First-principles data

Formula; Symmetry; Theory; D_calc [g/cc]; E_hull (compound itself excluded from the hull) [meV per atom]; E_coh per atom [eV atom⁻¹]
rubidium thallium titanium oxide RbTlTi2O5; C2/m, No. 12; r²SCAN; 5.24; 29; 5.62
gadolinium iridium tantalum oxide Gd8IrTa7O32; C2, No. 5; r²SCAN; 8.84; 18; 7.19